DFT results

HSE06 gives La4Ti2N4TeS3 [No. 38] a heat of formation of -1.94 eV/atom.

PBEsol predicts that MgHf5Ir6 [No. 71] has a heat of formation of -0.83 eV/atom.

PBEsol predicts that SrNiSi3 [No. 107] has a heat of formation of -0.54 eV/atom.

r2SCAN gives CaZrSi2O7 [C2] a heat of formation of -3.39 eV/atom.